Simulation summary

PBEsol predicts that Ta<sub>2</sub>VB<sub>6</sub> in P6/mmm has a magnetic moment of 0.00 μ_B/atom.